First-principles data

formula & system & functional & remark & result \\
\hline
Si$_{3}$N$_{4}$ (amorphous, 4.3 F and 4.3 NH per nm² of surface) & reaction Mo(CO)6 → Mo(CO)5* + CO, 1.16 nm² periodic slab model & ωB97M-V//r2SCAN+rVV10 & r2SCAN+rVV10 missed its lab check on barriers; its edge-sharing tetrahedra may be unusually reactive; one patch of a glass that a learned potential made; the slab has a lower form & surface reaction barrier starting from the adsorbed state 1.28 eV; apparent barrier (transition state vs. separated reactants) 0.63 eV \\
H-terminated 4H-SiC(000$\bar{1}$) with bilayer steps & reaction SiH3(g) + H* → SiH4(g) (abstraction by a radical) at a surface Si atom at a step's edge, 2.62 nm² simulation cell & ωB97M-V//r2SCAN+rVV10 with a CCSD(T) cluster correction & r2SCAN+rVV10 missed its lab check on barriers; a barrierless path may exist & barrier height referenced to the adsorbed state 0.35 eV; apparent activation energy (TS relative to the separated reactants) 0.14 eV; activation energy of the reverse reaction starting from the adsorbed products 0.41 eV; overall kinetic barrier for reaction and desorption (largest cumulative climb between any state and a later one) 0.35 eV \\
clean cobalt (0001) surface & reaction Ti(NMe2)4 → C8H23N4Ti* + H* (by C-H scission; Ti(NMe2)4 = tetrakis(dimethylamido)titanium), 0.84 nm² periodic slab model & RPBE//r2SCAN+rVV10 & r2SCAN+rVV10 missed its lab check on barriers; crowded by its periodic images & surface reaction barrier starting from the adsorbed state 0.66 eV; apparent barrier (transition state vs. separated reactants) 2.10 eV \\
(2×2)-O/Ru(0001) with 1/4 ML of O at hcp sites & reaction AlMe3 → AlMe2* + Me* (dissociative adsorption), 1.01 nm² simulation cell & rev-vdW-DF2//r2SCAN+rVV10 & r2SCAN+rVV10 missed its lab check on barriers; a barrierless path may exist; a higher saddle may lie on the way; the saddle covers only a later part of the step & energy barrier measured from the start of the path -0.01 eV; apparent activation energy (TS relative to the separated reactants) -1.45 eV; reverse barrier 0.53 eV; energetic span δE, max(E$_{j}$ − E$_{i}$) with state j after state i 0.00 eV \\
Si(100)-(2×1), with one H on each dimer atom & reaction Si-H* + Mo(MeCp)(CO)2(NO) → Si-Mo(CO)2(NO)* + MeCpH (Mo(MeCp)(CO)2(NO) = dicarbonyl(methylcyclopentadienyl)(nitrosyl)molybdenum), 1.18 nm² cell & optB88-vdW//r2SCAN+rVV10 & r2SCAN+rVV10 missed its lab check on barriers & surface reaction barrier starting from the adsorbed state 2.07 eV; apparent barrier (transition state vs. separated reactants) 1.34 eV \\
hydroxylated monoclinic ZrO2(-111), with 4.5 bridging OH per nm² & reaction Ru(tmm)(CO)3 → RuC7H6O3* (in which its C bonds to the surface's O; Ru(tmm)(CO)3 = tricarbonyl(trimethylenemethane)ruthenium), 1.33 nm² cell & rev-vdW-DF2//r2SCAN+rVV10 & r2SCAN+rVV10 missed its lab check on barriers & surface reaction barrier starting from the adsorbed state 0.74 eV; apparent barrier (transition state vs. separated reactants) 0.16 eV \\
bare C54-phase TiSi$_{2}$(001) & reaction Mo(NtBu)2(NMe2)2 → Mo(NtBu)(NMe2)2* + NtBu* (Mo(NtBu)2(NMe2)2 = bis(tert-butylimido)bis(dimethylamido)molybdenum), 1.57 nm² periodic slab model & r2SCAN+rVV10 & this method missed its lab check on barriers; a lower path may exist; includes a rearrangement of the surface; other bonds change too; the adsorbed molecule has a nearly broken bond; the slab has a lower form & surface reaction barrier starting from the adsorbed state 0.32 eV \\
OH-terminated amorphous Al$_{2}$O$_{3}$ (7.2 OH nm⁻²) & reaction O-H* + Mo(PhEt)2 → O-Mo(PhEt)(PhEt·H)* (Mo(PhEt)2 = bis(ethylbenzene)molybdenum) at a full inhibitor layer of butylphosphonic acid (bound by BuPO3H2 + OH* → PC4H10O3* + H2O; 5.4 per nm²), less one molecule per cell,, 1.11 nm² periodic slab model & rev-vdW-DF2//r2SCAN+rVV10 & not checked against measurements; crowded by its periodic images; from a constrained structure, not a true saddle; one patch of a glass that a learned potential made; the reference layer relaxed to a lower form; the slab has a lower form & surface reaction barrier starting from the adsorbed state 8.90 eV \\
(110) surface of tungsten carrying 3.5 F per nm² on the terrace & etch step *WO2 + *F → WO2F(g) (the W is an adatom, and takes F from the terrace), in-plane supercell area: 1.13 nm2 & r2SCAN+rVV10 & not checked against measurements; a higher saddle may lie on the way & activation energy barrier 0.99 eV; E$_{a}$,rev (from the adsorbed products) 1.17 eV \\
amorphous MoO$_{3}$, OH coverage 4.1 nm⁻² (native MoOx model) & reaction O-H* + Hf(MeCp)2Me(OMe) → O-Hf(MeCp)2(OMe)* + CH4 (Hf(MeCp)2Me(OMe) = methoxo(methyl)bis(methylcyclopentadienyl)hafnium), 1.46 nm² periodic slab model & r2SCAN+rVV10 & this method missed its lab check on barriers; a lower, reacted state exists; an electron probably moves on adsorption; from a constrained structure, not a true saddle; one patch of a glass that a learned potential made & surface reaction barrier starting from the adsorbed state 0.73 eV \\
hydroxylated monoclinic HfO$_{2}$($\bar{1}$11) with 2.3×10¹⁴ cm⁻² terminal and 2.3×10¹⁴ cm⁻² bridging OH groups & reaction O-H* + O-MoO2Cl* → (O)2MoO2* + HCl (later ligand exchange; following O-H* + MoO2Cl2 → O-MoO2Cl* + HCl; the grafted Mo is bonded to two O of the surface), 1.31 nm² simulation cell & r2SCAN+rVV10 & this method missed its lab check on barriers; a higher saddle may lie on the way; a lower path may exist; the saddle may be that of another motion & barrier height 3.13 eV; E$_{b}$,rev from an intermediate state 0.58 eV \\
OH-terminated amorphous SiO$_{2}$ (4.1 OH nm⁻²) & reaction O-H* + MoCl5 → O-MoCl4* + HCl, 1.45 nm² periodic slab model & rev-vdW-DF2//r2SCAN+rVV10 & r2SCAN+rVV10 missed its lab check on barriers; a lower path may exist; one patch of a glass that a learned potential made; the slab has a lower form & surface reaction barrier starting from the adsorbed state 0.59 eV; apparent barrier (transition state vs. separated reactants) -0.31 eV \\
otherwise H-covered Si(110) & reaction Cl* + H* → HCl(g) (recombinative desorption) at two top atoms that surface each other across a trough (Si-Cl and Ge-H), 1.25 nm² cell & RPBE//r2SCAN+rVV10 & r2SCAN+rVV10 missed its lab check on barriers & barrier height 2.39 eV; activation energy of the reverse reaction starting from the adsorbed products 0.07 eV; overall kinetic barrier for reaction and desorption (largest cumulative climb between any state and a later one) 2.39 eV \\
bare Ir(111) & etch step CCl4(g) → CCl (on 1 Ir) + Cl (on 1 Ir) + 2 Cl (each on 3 Ir) (CCl4 breaking its C-Cl bond), 1.02 nm² cell & r2SCAN+rVV10 & not checked against measurements; a structure isn't fully relaxed & E(TS) − E(adsorbed state) 0.16 eV; energy of the transition state relative to the isolated reactants -0.75 eV; reverse barrier 3.24 eV; highest overall barrier between any state and a later state on the energy profile 0.16 eV \\
pristine (100) surface of TiN & reaction Hf(OiPr)4 → Hf(OiPr)3* + OiPr* (Hf(OiPr)4 = tetraisopropoxohafnium), 1.78 nm² periodic slab model & RPBE//r2SCAN+rVV10 & r2SCAN+rVV10 missed its lab check on barriers & surface reaction barrier starting from the adsorbed state 1.83 eV; apparent barrier (transition state vs. separated reactants) 2.19 eV \\
bare β-Ga2O3(010) & ligand transfer O* + COCl2 → O-COCl* + Cl*, which hands Cl to a top Ga atom (originally bonded to 3 O), 1.37 nm² cell & r2SCAN+rVV10 & not checked against measurements; the surface is metastable, as it has a lower form & E(TS) − E(adsorbed state) 0.26 eV; energy of the transition state relative to the isolated reactants -0.76 eV; reverse barrier 2.25 eV; highest overall barrier between any state and a later state on the energy profile 0.26 eV \\